Q: What does r2SCAN+D4 give for Sc3CrO6 in R-3?
A: The volume is 11 Å³/atom.

Q: What does r2SCAN give for rhombohedral LaAlO3 in R-3c?
A: The cohesive energy is 6.83 eV per atom.